DFT results

Task: estimate the transition-state theory on r2SCAN+rVV10 result for the reaction Si-O + HCl → Si-Cl + H-O of one molecule with one Si-O bond in Hf2Si2O5N2 glass (site selected for a low-energy activated complex, Si–O distance 1.61 Å, first shell of 3 O and 1 N for the attacked Si and 2 Si for the leaving O, Si–O–Si = 176°) (remark: not checked against measurements; a learned potential made the glass; may be several orders of magnitude too high; the search is unsure in glasses with a metal; the attacked bond doesn't fully break; a higher saddle may lie on the way; no tunnelling or back reaction).
Answer: log10 of the rate per bond in s⁻¹ (in equilibrium with the gas at 1 bar, 25 °C) -10.3

Q: What does transition-state theory on r2SCAN+rVV10 give for the reaction La-O + H2 → La-H + H-O of one molecule with one La-O bond in La2O3 glass (one typical bond, r = 2.41 Å, θ(La–O–La) = 104°/122° to it, nearest neighbors of attacked La: 7 O, of leaving O: 3 La) (remark: not checked against measurements; a learned potential made the glass; other bonds change too; the search is unsure in glasses with a metal; the attacked bond doesn't fully break; includes a lasting rearrangement of the glass; the product is barely a minimum; no tunnelling or back reaction)?
A: The log10 of the rate per bond in s⁻¹ (in equilibrium with the gas at 1 bar, 400 °C) is -1.1 and the log10 of the rate per bond in s⁻¹ (in equilibrium with the gas at 1 bar, 900 °C) is 2.1.